DFT results

rev-vdW-DF2 predicts that KNa2Hg3SbP [R3m] has a DOS within ~0.2 eV of EF of 0.410 states/eV per atom.